DFT results

HSE predicts that a C dangling bond (backed by three Si) near the interface of SiO2 on the polar faces of 4H-SiC (model 3) (0.9 Å into the 4H-SiC from interface 2, the C face, (000-1), of 4H-SiC against SiO2) (remark: one site in one model; this method failed its lab check) has a thermodynamic transition level ε(0/-1) relative to the 4H-SiC valence band maximum of 1.80 eV.